DFT results

GaScN₂ (space group R3̄m), constrained to the ScAlN₂ lattice
functional: PET-OMAD-S (machine-learned potential)
remark: without LO-TO splitting
highest Γ-point phonon frequency: 662 cm^-1

Zn₂MgCd₃O₆ (space group P31m)
functional: r²SCAN+D3(BJ)-ATM
remark: without LO-TO splitting
highest Γ-point phonon frequency: 566 cm^-1